Relaxed structures from a DFT study of these cases:
- bis(ethylcyclopentadienyl)ruthenium adsorbed on a full inhibitor layer of butanethiol (bound by BuSH → C4H9S* + ½ H2; 6.1 per nm²) on bare W(110)
- the reaction Ru(EtCp)2 → C14H17Ru* + H* (by C-H scission; Ru(EtCp)2 = bis(ethylcyclopentadienyl)ruthenium) at a full inhibitor layer of butanethiol (bound by BuSH → C4H9S* + ½ H2; 6.1 per nm²) on bare W(110)
- the reaction [C4H9S]* + Ru(EtCp)2 → EtCp* + [C4H9S]Ru(EtCp) (Ru(EtCp)2 = bis(ethylcyclopentadienyl)ruthenium) at a full inhibitor layer of butanethiol (bound by BuSH → C4H9S* + ½ H2; 6.1 per nm²) on bare W(110)
- the reaction Ru(EtCp)2 → Ru(EtCp)* + EtCp* (Ru(EtCp)2 = bis(ethylcyclopentadienyl)ruthenium) at a full inhibitor layer of butanethiol (bound by BuSH → C4H9S* + ½ H2; 6.1 per nm²) on bare W(110)
- bis(ethylcyclopentadienyl)ruthenium adsorbed on a full inhibitor layer of butanethiol (bound by BuSH → C4H9S* + ½ H2; 6.1 per nm²), less one molecule per cell, on bare W(110)
- the reaction Ru(EtCp)2 → C14H17Ru* + H* (by C-H scission; Ru(EtCp)2 = bis(ethylcyclopentadienyl)ruthenium) at a full inhibitor layer of butanethiol (bound by BuSH → C4H9S* + ½ H2; 6.1 per nm²), less one molecule per cell, on bare W(110)
- the reaction Ru(EtCp)2 → Ru(EtCp)* + EtCp* (Ru(EtCp)2 = bis(ethylcyclopentadienyl)ruthenium) at a full inhibitor layer of butanethiol (bound by BuSH → C4H9S* + ½ H2; 6.1 per nm²), less one molecule per cell, on bare W(110)
- the reaction [C4H9S]* + Ru(EtCp)2 → EtCp* + [C4H9S]Ru(EtCp) (Ru(EtCp)2 = bis(ethylcyclopentadienyl)ruthenium) at a full inhibitor layer of butanethiol (bound by BuSH → C4H9S* + ½ H2; 6.1 per nm²), less one molecule per cell, on bare W(110)

They can include metastable forms and reference structures, such as a clean host or a free molecule. Learned potentials proposed many of the starting structures, and made any amorphous part.

A slab (C32H72S8W84), relaxed in r2SCAN+rVV10 with the first 42 atoms held:
196
Lattice="12.9382 0 0 -5.9863 11.47 0 0 0 27.5" pbc="T T F"
W 3.862 0.273 6
W 11.586 0.819 6
W 6.373 1.365 6
W 1.159 1.912 6
W 8.883 2.458 6
W 3.669 3.004 6
W -1.545 3.55 6
W 6.179 4.096 6
W 0.965 4.643 6
W 8.69 5.189 6
W 3.476 5.735 6
W -1.738 6.281 6
W 5.986 6.827 6
W 0.772 7.374 6
W 8.497 7.92 6
W 3.283 8.466 6
W -1.931 9.012 6
W 5.793 9.558 6
W 0.579 10.104 6
W -4.635 10.651 6
W 3.09 11.197 6
W 0 0 8.235
W 7.724 0.546 8.235
W 2.51 1.092 8.235
W 10.235 1.639 8.235
W 5.021 2.185 8.235
W -0.193 2.731 8.235
W 7.531 3.277 8.235
W 2.317 3.823 8.235
W 10.042 4.37 8.235
W 4.828 4.916 8.235
W -0.386 5.462 8.235
W 7.338 6.008 8.235
W 2.124 6.554 8.235
W -3.09 7.101 8.235
W 4.635 7.647 8.235
W -0.579 8.193 8.235
W 7.145 8.739 8.235
W 1.931 9.285 8.235
W -3.283 9.832 8.235
W 4.441 10.378 8.235
W -0.772 10.924 8.235
W 3.287 8.458 10.449
W 3.853 0.274 10.461
W 11.594 0.818 10.474
W 6.374 1.356 10.459
W 1.165 1.929 10.485
W 8.883 2.46 10.47
W 3.674 3.003 10.483
W -1.554 3.544 10.479
W 6.166 4.097 10.462
W 0.961 4.626 10.47
W 8.69 5.183 10.456
W 3.466 5.727 10.493
W -1.734 6.28 10.477
W 5.979 6.825 10.467
W 0.781 7.368 10.484
W 8.49 7.917 10.456
W -1.927 9.001 10.465
W 5.794 9.56 10.474
W 0.58 10.101 10.465
W -4.623 10.655 10.462
W 3.097 11.202 10.485
W 7.708 0.546 12.623
W 7.504 3.267 12.638
W 10.033 4.374 12.619
W 4.81 4.93 12.649
W 7.328 6.002 12.649
W 2.142 6.592 12.61
W -0.579 8.197 12.646
W 7.157 8.748 12.612
W 4.419 10.364 12.619
W -0.774 10.907 12.637
W 12.928 0.006 12.656
W 2.507 1.069 12.668
W 5.016 2.172 12.66
W -0.21 2.729 12.659
W -0.408 5.47 12.673
W -3.107 7.098 12.654
W 4.631 7.642 12.676
W 1.936 9.271 12.677
W -3.304 9.824 12.671
W 10.219 1.64 12.752
W 2.289 3.819 12.79
S 11.322 0.181 14.533
S 9.083 3.071 14.505
S 4.157 3.488 14.542
S -1.477 6.801 14.483
S 6.432 7.303 14.499
S 0.818 10.59 14.473
S 0.684 3.737 14.692
S -3.772 11.135 14.687
H 8.432 7.878 15.677
H 5.077 9.542 15.724
H 8.207 0.629 15.796
H 6.009 4.458 15.753
H 9.069 5.077 15.83
H -1.596 10.935 15.761
H 0.42 1.621 15.878
H 10.65 4.265 15.912
H 0.163 7.864 15.903
C 7.382 8.036 15.946
H -1.393 8.734 15.921
C 7.226 0.177 15.97
H 6.475 0.973 15.951
H 3.679 1.061 16.027
C 9.57 4.115 15.977
C 4.944 4.39 15.993
H 4.514 5.394 15.994
C -0.92 7.751 16
H 7.196 9.113 15.957
H 3.696 10.61 15.969
C 4.786 10.565 15.967
C -2.516 11.458 16.026
C 0.934 2.554 16.115
H 2.008 2.366 16.159
H 5.086 2.625 17.206
H 8.076 3.184 17.208
H 7.216 6.29 17.18
C 6.995 7.362 17.245
H 1.922 10.008 17.187
C 1.188 10.822 17.24
H 6.486 11.016 17.194
H 9.665 2.451 17.325
H -0.661 3.34 17.321
C 9.148 3.417 17.255
C 4.675 3.639 17.282
H -0.862 6.018 17.261
H -2.405 6.854 17.26
C -1.32 7.013 17.261
H -3.19 9.896 17.337
H 0.211 10.333 17.314
C -3.11 10.991 17.343
C 5.393 11.069 17.261
H 11.133 0.661 17.39
C 0.425 3.194 17.393
H 3.592 3.525 17.419
H 5.909 7.436 17.386
H -4.138 11.365 17.423
H 0.863 4.195 17.502
H 8.793 7.826 18.332
H 8.42 0.657 18.414
H 6.349 4.426 18.379
H 8.927 5.206 18.426
C 7.712 7.971 18.447
H 7.559 9.056 18.445
H 5.185 9.233 18.362
C 7.426 0.201 18.483
H 6.716 1.037 18.494
H 0.321 1.362 18.517
C 9.444 4.243 18.502
C 5.265 4.336 18.505
H 10.512 4.48 18.533
C -0.915 7.769 18.524
H 0.172 7.908 18.528
H -1.349 8.775 18.493
H 3.812 10.304 18.493
C 4.905 10.284 18.475
H -1.294 11.095 18.497
H 3.721 1.074 18.561
C 0.744 2.364 18.633
H 4.881 5.361 18.557
C -2.326 11.45 18.566
H 1.829 2.23 18.703
H 5.352 2.584 19.786
H 7.963 3.313 19.791
C 9.034 3.532 19.785
C 4.953 3.602 19.802
H 7.416 6.309 19.817
H -2.44 6.95 19.836
C -1.353 7.063 19.801
C 7.249 7.389 19.776
H 2.024 10.043 19.798
C 5.449 10.83 19.788
H 6.541 10.779 19.814
C 1.321 10.879 19.78
H 11.153 0.408 19.924
H 9.562 2.58 19.888
C 0.22 2.997 19.914
H -0.865 3.121 19.875
H -0.919 6.062 19.864
H 6.179 7.559 19.923
H -3 9.88 19.905
H 0.318 10.461 19.896
C -2.95 10.973 19.87
H 3.873 3.527 19.96
H -3.97 11.352 19.973
H 0.66 3.986 20.071
H 7.511 0.036 20.65
H 7.778 7.843 20.617
H 5.07 10.268 20.644
H 5.382 4.115 20.665
H 9.26 4.135 20.667
H -1.046 7.617 20.69
H -2.379 11.31 20.739
H 0.453 2.386 20.789

A slab (C46H90RuS8W84), relaxed in r2SCAN+rVV10 with the first 42 atoms held:
229
Lattice="12.9382 0 0 -5.9863 11.47 0 0 0 35" pbc="T T F"
W 3.862 0.273 6
W 11.586 0.819 6
W 6.373 1.365 6
W 1.159 1.912 6
W 8.883 2.458 6
W 3.669 3.004 6
W -1.545 3.55 6
W 6.179 4.096 6
W 0.965 4.643 6
W 8.69 5.189 6
W 3.476 5.735 6
W -1.738 6.281 6
W 5.986 6.827 6
W 0.772 7.374 6
W 8.497 7.92 6
W 3.283 8.466 6
W -1.931 9.012 6
W 5.793 9.558 6
W 0.579 10.104 6
W -4.635 10.651 6
W 3.09 11.197 6
W 0 0 8.235
W 7.724 0.546 8.235
W 2.51 1.092 8.235
W 10.235 1.639 8.235
W 5.021 2.185 8.235
W -0.193 2.731 8.235
W 7.531 3.277 8.235
W 2.317 3.823 8.235
W 10.042 4.37 8.235
W 4.828 4.916 8.235
W -0.386 5.462 8.235
W 7.338 6.008 8.235
W 2.124 6.554 8.235
W -3.09 7.101 8.235
W 4.635 7.647 8.235
W -0.579 8.193 8.235
W 7.145 8.739 8.235
W 1.931 9.285 8.235
W -3.283 9.832 8.235
W 4.441 10.378 8.235
W -0.772 10.924 8.235
W 3.849 0.272 10.446
W 8.486 7.919 10.445
W 11.581 0.809 10.468
W 6.376 1.355 10.451
W 1.162 1.917 10.481
W 8.882 2.467 10.458
W 3.682 3.004 10.454
W -1.55 3.554 10.484
W 6.175 4.095 10.456
W 0.98 4.66 10.514
W 8.69 5.183 10.452
W 3.47 5.726 10.508
W -1.74 6.289 10.454
W 5.978 6.823 10.471
W 0.77 7.359 10.514
W 3.273 8.441 10.492
W -1.93 9.002 10.45
W 5.792 9.565 10.466
W 0.58 10.09 10.462
W -4.642 10.653 10.467
W 3.097 11.207 10.484
W 7.702 0.571 12.602
W 2.516 1.08 12.624
W 5.001 2.171 12.635
W -0.247 2.652 12.595
W 7.509 3.274 12.64
W 10.031 4.357 12.618
W 4.843 4.884 12.646
W 7.335 6.007 12.647
W -3.105 7.087 12.62
W -0.585 8.194 12.638
W 7.163 8.733 12.603
W -3.281 9.813 12.643
W 4.437 10.345 12.621
W -0.8 10.908 12.624
W 2.321 3.789 12.741
W 4.654 7.644 12.684
W 1.897 9.282 12.689
W 6.964 11.441 12.725
W 10.21 1.62 12.778
W -0.409 5.467 12.751
W 2.145 6.691 12.932
H 3.915 6.28 13.732
S 0.557 3.949 14.387
S 9.085 3.086 14.524
S 4.145 3.43 14.549
S -1.614 6.873 14.511
S 6.529 7.343 14.525
S 0.742 10.694 14.454
S -4.146 11.107 14.524
S 11.065 0.164 14.578
C 2.044 6.788 15.232
H 1.004 6.528 15.448
H 2.632 5.892 15.482
H 8.552 8.023 15.623
H 6.08 1.143 15.678
H -1.816 8.932 15.739
H 3.785 0.276 15.785
H 7.829 0.934 15.818
H 6.102 4.048 15.788
H 9.097 5.113 15.826
H 3.333 10.508 15.84
C 6.873 0.415 15.878
H -2.251 4.333 15.865
H -0.191 8.243 15.946
C 2.718 0.405 15.992
H 2.496 1.476 15.983
C 5.044 4.234 15.998
C 9.614 4.161 15.97
H 4.864 5.311 15.964
C -1.257 8.016 15.956
C 7.51 8.037 15.952
H 3.42 8.316 15.965
H 7.199 9.078 16.061
C 4.14 11.18 16.13
C 0.584 4.015 16.219
C 2.449 7.892 16.244
H 1.73 8.712 16.178
H 9.702 0.663 16.455
H 1.629 4.194 16.48
H 0.018 4.915 16.459
H 0.512 1.894 16.613
H -1.04 2.691 16.718
C 0.024 2.815 16.943
H 5.292 9.573 16.965
H 7.735 6.247 17.126
H 4.481 2.518 17.158
H -2.768 7.118 17.176
C 7.259 7.231 17.211
C -1.695 7.331 17.231
H -3.44 10.133 17.229
H -0.273 10.623 17.156
C 5.039 10.612 17.204
C 0.689 11.152 17.18
H 5.985 11.167 17.211
H 9.73 2.492 17.319
H 8.168 3.275 17.265
C 9.244 3.474 17.268
C 4.577 3.602 17.295
H -1.214 6.348 17.301
H 6.188 7.026 17.298
H 1.455 10.383 17.318
C -3.707 11.195 17.275
H -4.8 11.225 17.356
H 3.577 3.972 17.548
C 2.575 7.328 17.652
H 0.666 6.231 18.009
H 5.997 1.444 18.163
H 6.503 3.448 18.218
H 4.659 7.87 18.166
C 1.684 6.422 18.305
H 3.995 0.392 18.365
C 6.7 0.635 18.358
H 7.691 1.099 18.435
C 0.243 3.034 18.44
H 9.21 5.287 18.42
C 3.791 7.273 18.39
H -4.116 8.118 18.397
H -1.912 9.091 18.44
C 2.91 0.374 18.502
H 2.602 1.424 18.547
C 5.529 3.883 18.453
C 9.625 4.279 18.505
H -2.227 4.409 18.526
H 5.698 4.959 18.53
C 7.743 7.961 18.459
C -1.38 8.135 18.487
H -0.312 8.379 18.517
H 7.304 8.962 18.464
H 1.32 3.1 18.625
H 3.469 10.132 18.62
C 4.402 10.709 18.59
H -0.164 4.011 18.726
H 10.109 0.286 18.758
H 0.037 0.974 19.019
H 11.489 1.901 19.157
C -0.368 1.946 19.297
C 2.402 5.677 19.294
C 3.724 6.228 19.361
H 6.357 10.541 19.52
H -0.627 10.953 19.602
C 0.374 11.388 19.645
H 4.936 2.236 19.74
H -2.8 7.061 19.74
C 5.327 10.232 19.703
C 5.031 3.321 19.78
H 8.061 3.58 19.837
C 9.151 3.638 19.803
H 7.814 6.241 19.795
C 7.396 7.251 19.761
C -1.756 7.378 19.754
H 5.313 9.146 19.791
H -3.078 10.115 19.826
H 1.071 10.565 19.792
C -3.417 11.153 19.817
H 9.535 2.62 19.909
H 2.016 4.856 19.882
H -1.137 6.481 19.854
H 6.314 7.159 19.879
H 4.048 3.718 20.033
H 4.517 5.902 20.013
H -4.494 11.142 19.996
Ru 2.337 7.602 20.125
H -0.171 2.1 20.36
H 6.404 0.579 20.511
H 5.712 3.563 20.601
H 7.777 7.8 20.625
H -1.603 7.985 20.647
H 3.039 0.193 20.662
H 9.483 4.21 20.673
H 5.038 10.635 20.671
H 3.036 11.173 20.872
H 0.118 9.344 21.311
C 1.002 8.771 21.542
C 2.311 9.314 21.711
H 0.19 6.703 21.833
C 1.034 7.375 21.827
C 2.661 10.773 21.818
C 3.173 8.226 22.048
H 1.742 11.322 22.025
C 2.386 7.035 22.155
H 4.23 8.3 22.255
H 2.749 6.056 22.435
H 4.617 10.569 22.774
C 3.657 11.06 22.939
H 9.829 0.663 23.019
H 3.27 10.709 23.898

A slab (C46H90RuS8W84), relaxed in r2SCAN+rVV10 with the first 42 atoms held:
229
Lattice="12.9382 0 0 -5.9863 11.47 0 0 0 35" pbc="T T F"
W 3.862 0.273 6
W 11.586 0.819 6
W 6.373 1.365 6
W 1.159 1.912 6
W 8.883 2.458 6
W 3.669 3.004 6
W -1.545 3.55 6
W 6.179 4.096 6
W 0.965 4.643 6
W 8.69 5.189 6
W 3.476 5.735 6
W -1.738 6.281 6
W 5.986 6.827 6
W 0.772 7.374 6
W 8.497 7.92 6
W 3.283 8.466 6
W -1.931 9.012 6
W 5.793 9.558 6
W 0.579 10.104 6
W -4.635 10.651 6
W 3.09 11.197 6
W 0 0 8.235
W 7.724 0.546 8.235
W 2.51 1.092 8.235
W 10.235 1.639 8.235
W 5.021 2.185 8.235
W -0.193 2.731 8.235
W 7.531 3.277 8.235
W 2.317 3.823 8.235
W 10.042 4.37 8.235
W 4.828 4.916 8.235
W -0.386 5.462 8.235
W 7.338 6.008 8.235
W 2.124 6.554 8.235
W -3.09 7.101 8.235
W 4.635 7.647 8.235
W -0.579 8.193 8.235
W 7.145 8.739 8.235
W 1.931 9.285 8.235
W -3.283 9.832 8.235
W 4.441 10.378 8.235
W -0.772 10.924 8.235
W 3.858 0.274 10.465
W 11.588 0.808 10.461
W 6.37 1.357 10.458
W 1.161 1.912 10.455
W 8.884 2.458 10.465
W 3.682 3.005 10.472
W -1.547 3.556 10.48
W 6.172 4.093 10.459
W 0.984 4.659 10.497
W 8.686 5.182 10.456
W 3.473 5.734 10.478
W -1.738 6.291 10.461
W 5.981 6.821 10.476
W 0.766 7.361 10.512
W 8.486 7.923 10.451
W 3.281 8.435 10.48
W -1.933 9.007 10.464
W 5.795 9.571 10.462
W 0.578 10.092 10.468
W -4.628 10.652 10.463
W 3.095 11.196 10.482
W 7.703 0.565 12.607
W -0.236 2.67 12.597
W 7.509 3.267 12.632
W 2.294 3.809 12.631
W 10.03 4.365 12.618
W -3.102 7.089 12.617
W 4.636 7.651 12.632
W -0.584 8.195 12.64
W 7.155 8.742 12.631
W 4.422 10.368 12.615
W -0.779 10.921 12.637
W 12.926 0.001 12.672
W 2.505 1.086 12.658
W 10.216 1.637 12.74
W 5.002 2.202 12.691
W 4.83 4.896 12.687
W 7.333 6.023 12.662
W 1.911 9.274 12.686
W -3.297 9.837 12.674
W -0.394 5.445 12.754
W 2.139 6.658 12.91
H 3.95 6.311 13.745
S 0.611 3.927 14.415
S 9.101 3.049 14.488
S -1.584 6.838 14.487
S 0.85 10.611 14.459
S 11.357 0.184 14.571
S 6.75 7.369 14.638
S 4.495 3.524 14.72
S -3.775 11.172 14.68
C 2.024 6.6 15.188
H 5.055 9.39 15.345
H 2.634 5.703 15.365
H 0.999 6.305 15.428
H 6.744 3.651 15.643
H 8.948 7.622 15.612
H 8.396 0.527 15.727
H 10.521 4.6 15.743
H -1.569 11.196 15.72
H -0.119 8.305 15.771
C 4.91 10.347 15.847
C 7.369 0.2 15.909
H 6.714 1.073 15.852
H -0.838 2.847 15.943
C -1.132 7.941 15.934
H 3.284 8.254 15.863
H -1.828 8.78 15.862
C 3.448 0.14 16.006
H 3.526 1.229 16.001
C 5.758 3.928 16.024
C 9.587 4.084 15.97
H 8.79 4.828 16.048
C 7.954 7.903 15.965
H 7.9 8.994 15.986
H 3.844 10.476 16.039
C 0.059 3.443 16.115
H 5.723 5.015 16.15
C 2.445 7.658 16.229
H 1.333 1.762 16.26
H 1.624 8.36 16.372
H -0.214 4.377 16.611
C 1.103 2.645 16.862
H 6.637 11.075 16.921
H 2.031 3.218 16.958
H 10.519 2.498 17.076
C 5.75 10.46 17.114
H 5.411 2.135 17.161
H 8.789 2.568 17.247
C 9.683 3.196 17.192
H -0.629 6.27 17.175
C -1.288 7.145 17.21
H 1.935 10.066 17.232
H 0.226 10.443 17.233
C 1.225 10.897 17.2
C 5.405 3.219 17.318
H 7.921 6.249 17.346
H -2.311 6.753 17.256
C 7.597 7.295 17.31
C -3.046 11.079 17.335
H 6.51 7.265 17.417
H 6.136 9.467 17.356
H -2.939 9.99 17.359
H -4.123 11.264 17.414
C 2.888 7.01 17.527
H 4.38 3.476 17.588
H 1.478 5.305 17.736
C 2.398 5.774 18.042
H 4.744 8.125 18.021
H 10.659 0.554 18.118
H -0.386 1.703 18.073
C 0.578 2.197 18.229
H 7.34 3.159 18.219
C 4.129 7.255 18.187
C 4.996 10.998 18.321
H 4.723 0.1 18.43
C 7.416 0.293 18.431
H 8.441 0.675 18.439
H 6.765 1.161 18.371
C 6.366 3.589 18.446
H -2.172 4.589 18.413
H 6.518 4.671 18.436
H -3.646 8.054 18.393
H -1.478 8.906 18.44
H 7.917 9.116 18.412
C 3.643 0.232 18.535
H 3.477 1.315 18.52
C 9.852 3.993 18.479
C -0.981 7.931 18.48
H 0.095 8.127 18.545
C 8.204 8.063 18.481
H 4.079 10.412 18.463
H 1.249 1.429 18.619
H 9.033 4.715 18.566
C 3.395 5.185 18.874
H -0.226 4.093 18.959
C 4.481 6.112 18.97
C 0.424 3.28 19.288
H 3.339 4.218 19.345
H 6.819 11.381 19.429
H 5.387 5.976 19.536
H 1.381 3.723 19.56
C 5.835 10.94 19.59
H 10.697 2.377 19.653
C 9.892 3.111 19.72
H -2.504 6.934 19.665
C -1.437 7.158 19.709
H 1.744 10.064 19.703
C 1.16 10.985 19.704
H 8.955 2.561 19.84
C 5.944 3.14 19.843
H -0.906 6.206 19.765
C 7.787 7.519 19.841
H 0.107 10.696 19.774
H 5.643 2.09 19.857
H 8.017 6.453 19.935
Ru 2.773 6.908 19.933
H 5.985 9.904 19.903
H -2.614 10.051 19.925
C -2.807 11.125 19.868
H 6.711 7.64 19.995
H -3.881 11.267 20.008
H -0.014 2.864 20.198
H 5.106 3.722 20.225
H 11.348 0 20.419
H 7.396 0.09 20.599
H 6.766 3.255 20.554
H 10.054 3.702 20.624
H -1.249 7.705 20.634
H 3.69 0.131 20.708
H 8.298 8.042 20.653
H 3.416 10.271 20.9
H 0.743 8.791 21.098
C 1.497 8.058 21.336
H 0.335 6.138 21.391
C 1.271 6.656 21.499
C 2.874 8.331 21.631
C 3.547 9.657 21.79
C 2.503 6.054 21.891
H 4.622 9.486 21.89
C 3.484 7.085 21.972
H 2.662 5.004 22.085
H 4.522 6.958 22.243
H 1.96 10.615 22.921
C 3.029 10.415 23.013
H 3.544 11.371 23.129
H 3.178 9.834 23.925

A slab (C32H72S8W84), relaxed in r2SCAN+rVV10 with the first 42 atoms held:
196
Lattice="12.9382 0 0 -5.9863 11.47 0 0 0 27.5" pbc="T T F"
W 3.862 0.273 6
W 11.586 0.819 6
W 6.373 1.365 6
W 1.159 1.912 6
W 8.883 2.458 6
W 3.669 3.004 6
W -1.545 3.55 6
W 6.179 4.096 6
W 0.965 4.643 6
W 8.69 5.189 6
W 3.476 5.735 6
W -1.738 6.281 6
W 5.986 6.827 6
W 0.772 7.374 6
W 8.497 7.92 6
W 3.283 8.466 6
W -1.931 9.012 6
W 5.793 9.558 6
W 0.579 10.104 6
W -4.635 10.651 6
W 3.09 11.197 6
W 0 0 8.235
W 7.724 0.546 8.235
W 2.51 1.092 8.235
W 10.235 1.639 8.235
W 5.021 2.185 8.235
W -0.193 2.731 8.235
W 7.531 3.277 8.235
W 2.317 3.823 8.235
W 10.042 4.37 8.235
W 4.828 4.916 8.235
W -0.386 5.462 8.235
W 7.338 6.008 8.235
W 2.124 6.554 8.235
W -3.09 7.101 8.235
W 4.635 7.647 8.235
W -0.579 8.193 8.235
W 7.145 8.739 8.235
W 1.931 9.285 8.235
W -3.283 9.832 8.235
W 4.441 10.378 8.235
W -0.772 10.924 8.235
W 3.857 0.271 10.458
W 11.589 0.817 10.482
W 6.374 1.355 10.454
W 1.163 1.916 10.478
W 8.885 2.459 10.469
W 3.67 3.005 10.48
W -1.542 3.56 10.487
W 6.165 4.096 10.459
W 0.962 4.631 10.477
W 8.691 5.182 10.453
W 3.467 5.732 10.491
W -1.741 6.293 10.465
W 5.982 6.826 10.465
W 0.773 7.362 10.493
W 8.488 7.917 10.459
W 3.283 8.459 10.453
W -1.924 9.005 10.461
W 5.795 9.566 10.481
W 0.581 10.1 10.466
W -4.629 10.653 10.466
W 3.097 11.2 10.485
W 7.717 0.555 12.619
W 2.509 1.077 12.64
W -0.202 2.699 12.615
W 7.508 3.261 12.639
W 10.026 4.374 12.62
W 7.325 5.995 12.644
W 2.157 6.599 12.61
W -3.1 7.091 12.647
W -0.566 8.193 12.643
W 7.156 8.741 12.617
W 4.424 10.37 12.618
W -0.771 10.91 12.645
W 10.217 1.642 12.745
W 5.02 2.167 12.658
W 2.325 3.804 12.744
W 4.818 4.925 12.652
W 4.635 7.638 12.674
W 1.931 9.278 12.682
W -3.293 9.817 12.652
W 6.941 11.467 12.718
W -0.401 5.459 12.762
S 9.038 3.167 14.539
S 4.15 3.472 14.544
S 0.5 4.01 14.513
S -1.516 6.914 14.526
S 6.44 7.289 14.501
S 0.82 10.662 14.491
S 11.264 0.178 14.601
S -3.943 11.136 14.61
H 4.979 9.382 15.396
H 8.426 7.817 15.729
H 6.516 1.189 15.781
H -1.251 2.977 15.802
H 6.043 4.294 15.791
H 8.536 5.142 15.813
H -1.464 8.929 15.848
C 4.695 10.334 15.843
H 3.604 10.377 15.842
H -1.835 11.404 15.772
H 8.199 0.642 15.893
H 10.271 4.798 15.879
H 0.112 8.104 15.874
C 3.128 0.214 16.03
C 7.156 0.319 15.958
C 4.969 4.346 15.995
C 9.278 4.355 15.971
H 4.649 5.39 15.953
C -0.966 7.965 15.983
C 7.375 8.011 15.967
H 7.22 9.093 15.958
H 3.068 1.303 16.063
C -0.301 3.433 16.089
H 0.591 1.515 16.287
H -0.488 4.348 16.656
C 0.582 2.461 16.837
H 1.612 2.831 16.851
H 4.824 2.603 17.242
H 7.105 6.289 17.22
C 5.285 10.52 17.237
H -0.162 10.686 17.229
H 6.251 11.036 17.176
H 9.744 2.713 17.257
H 8.071 3.22 17.335
C 9.099 3.6 17.271
C 4.583 3.672 17.297
H -0.857 6.3 17.328
H -2.421 7.092 17.295
C -1.341 7.283 17.282
C 6.931 7.37 17.265
H -3.147 9.973 17.304
C -3.362 11.049 17.314
H -4.455 11.128 17.349
C 0.859 11.083 17.261
H 3.496 3.736 17.431
H 5.846 7.489 17.381
H 1.513 10.209 17.37
H 5.497 9.528 17.646
H 10.188 0.795 17.881
H 3.385 10.747 18.168
C 4.363 11.234 18.211
H -0.985 2.072 18.26
C 0.094 2.255 18.271
H 7.976 1.025 18.432
H 6.261 1.342 18.393
H 6.358 4.214 18.385
H -2.465 4.762 18.439
H 8.722 7.781 18.384
H 4.294 0.182 18.535
C 6.999 0.535 18.469
C 5.272 4.293 18.509
C 9.431 4.433 18.503
H 8.827 5.347 18.502
H 5.05 5.365 18.539
C 7.644 7.96 18.478
C -0.944 8.09 18.515
H 0.138 8.263 18.501
H 7.525 9.048 18.474
H -1.408 9.08 18.461
C 3.201 0.222 18.57
H 2.944 1.288 18.572
H 0.553 1.349 18.678
H -0.024 4.36 18.819
C 0.41 3.428 19.19
H 1.49 3.578 19.267
C 4.864 11.201 19.648
H 11.828 0.209 19.745
H 5.071 2.575 19.827
H 9.837 2.765 19.826
C 4.855 3.646 19.824
C 9.214 3.664 19.799
C -1.344 7.405 19.815
C 7.136 7.396 19.798
C -3.287 11.037 19.85
C 0.858 11.275 19.797
H 8.172 3.345 19.898
H 7.273 6.313 19.85
H -0.86 6.429 19.912
H -2.424 7.239 19.858
H 6.068 7.596 19.919
H -3.012 9.979 19.885
H 1.621 10.499 19.903
H -0.116 10.787 19.875
H -4.378 11.089 19.915
H 3.781 3.763 19.994
H 4.968 10.169 19.993
H 0.02 3.264 20.197
H 10.161 0.239 20.325
H 6.945 0.489 20.643
H 7.657 7.841 20.649
H 3.111 0.05 20.738
H 5.375 4.095 20.672
H 9.464 4.27 20.673
H -1.063 8.003 20.685
